W native oxide, modeled as a-WO3 with 4.1 OH/nm², H2 adsorbed on a full inhibitor layer of ethanol (bound by EtOH + OH* → C2H5O* + H2O; 3.4 per nm²), 1.46 nm² cell
functional: transition-state theory on ωB97M-V//r2SCAN+rVV10
remark: r2SCAN+rVV10 missed its lab check on layers' densities and losses; one patch of a glass that a learned potential made
Arrhenius activation energy of molecular desorption at 250 °C: 0.03 eV
lg(k_des/s⁻¹), molecular desorption, T = 150 °C: 12.4
lg(k_des/s⁻¹), molecular desorption, T = 250 °C: 12.4
lg(k_des/s⁻¹), molecular desorption, T = 350 °C: 12.5
lg(k_des/s⁻¹), molecular desorption, T = 450 °C: 12.5

a-MoO3 with 4.1 OH/nm² (Mo native oxide model), MoCl5 adsorbed on a full inhibitor layer of bis(dimethylamino)dimethylsilane (bound by SiMe2(NMe2)2 + H* → SiC4H12N* + C2H7N; 2.0 per nm²), 1.46 nm² cell
functional: transition-state theory on r2SCAN+rVV10
remark: not checked against measurements; a structure isn't fully relaxed; one patch of a glass that a learned potential made; with estimated vibrations
Arrhenius activation energy of molecular desorption at 400 °C: 0.78 eV
base-10 logarithm of the Arrhenius A factor for non-dissociative desorption in s⁻¹ at 400 °C: 18.3
lg(k_des/s⁻¹), molecular desorption, T = 250 °C: 10.8
lg(k_des/s⁻¹), molecular desorption, T = 400 °C: 12.5

0.50 ML O/W(110) in the (2×1) phase (3-fold hollow sites), MoO2Cl2 adsorbed, 1.13 nm² cell
functional: transition-state theory on rev-vdW-DF2//r2SCAN+rVV10
remark: not checked against measurements; a bond of the adsorbed molecule is much longer than in the gas
Arrhenius activation energy of molecular desorption at 250 °C: 1.98 eV
lg(k_des/s⁻¹), molecular desorption, T = 150 °C: -4.8
lg(k_des/s⁻¹), molecular desorption, T = 250 °C: -0.3
lg(k_des/s⁻¹), molecular desorption, T = 350 °C: 2.8
lg(k_des/s⁻¹), molecular desorption, T = 450 °C: 4.9

amorphous SiO2 with 4.1 OH per nm², bis(1-dimethylamino-2-propoxo)nickel adsorbed on a full inhibitor layer of (dimethylamino)trimethylsilane (bound by SiMe3(NMe2) + H* → SiC3H9* + C2H7N; 2.8 per nm²), less one molecule per cell,, 1.45 nm² cell
functional: transition-state theory on rev-vdW-DF2//r2SCAN+rVV10
remark: not checked against measurements; one patch of a glass that a learned potential made; the slab has a lower form; with estimated vibrations
Arrhenius activation energy of molecular desorption at 250 °C: 0.68 eV
lg(k_des/s⁻¹), molecular desorption, T = 150 °C: 10.9
lg(k_des/s⁻¹), molecular desorption, T = 250 °C: 12.5

TiN(111), with a full layer of O in the places of the next N, and H on one O in three, carrying the product of O-H* + MoCp2H2 → O-MoH(C5H5)2* + H2, H2 adsorbed, 0.93 nm² cell
functional: transition-state theory on r2SCAN+rVV10
remark: not checked against measurements; the precursor's own reaction is doubtful; the reference surface relaxed to a lower form
Arrhenius activation energy of molecular desorption at 250 °C: 0.03 eV
base-10 logarithm of the Arrhenius A factor for non-dissociative desorption in s⁻¹ at 250 °C: 13.3
lg(k_des/s⁻¹), molecular desorption, T = 150 °C: 12.9
lg(k_des/s⁻¹), molecular desorption, T = 250 °C: 13.0
lg(k_des/s⁻¹), molecular desorption, T = 350 °C: 13.0
lg(k_des/s⁻¹), molecular desorption, T = 450 °C: 13.0

hydroxylated wz-ZnO(0001) slab with a bridging OH surface density of 5.6 nm⁻², Mo(CO)6 adsorbed, 1.08 nm² cell
functional: transition-state theory on optB88-vdW//r2SCAN+rVV10
remark: not checked against measurements; the polar slab has an unscreened field
Arrhenius activation energy of molecular desorption at 250 °C: 0.46 eV
lg(k_des/s⁻¹), molecular desorption, T = 150 °C: 11.4
lg(k_des/s⁻¹), molecular desorption, T = 250 °C: 12.5

amorphous Al2O3 with 7.2 OH per 100 Å² of surface, MoO2Cl2 adsorbed on a full inhibitor layer of (dimethylamino)dimethyl(3,3,3-trifluoropropyl)silane (bound by SiMe2(C2H4CF3)(NMe2) + H* → SiC5H10F3* + C2H7N; 1.8 per nm²), less one molecule per cell,, 1.11 nm² cell
functional: transition-state theory on optB88-vdW//r2SCAN+rVV10
remark: not checked against measurements; one patch of a glass that a learned potential made; the slab has a lower form; with estimated vibrations
Arrhenius activation energy of molecular desorption at 400 °C: 1.53 eV
lg(k_des/s⁻¹), molecular desorption, T = 250 °C: 3.1
lg(k_des/s⁻¹), molecular desorption, T = 400 °C: 6.4
lg(k_des/s⁻¹), molecular desorption, T = 550 °C: 8.4

disordered RuO2 layer on Ru(0001), with 3.8 OH per nm² (a model of ruthenium's native oxide), carrying the product of O-H* + MoO2Br2 → O-MoO2Br* + HBr, H2 adsorbed, 1.57 nm² cell
functional: transition-state theory on rev-vdW-DF2//r2SCAN+rVV10
remark: not checked against measurements; its electronic state is in doubt; one patch of a glass that a learned potential made
Arrhenius activation energy of molecular desorption at 250 °C: 0.00 eV
lg(k_des/s⁻¹), molecular desorption, T = 150 °C: 12.7
lg(k_des/s⁻¹), molecular desorption, T = 250 °C: 12.7
lg(k_des/s⁻¹), molecular desorption, T = 350 °C: 12.7
lg(k_des/s⁻¹), molecular desorption, T = 450 °C: 12.7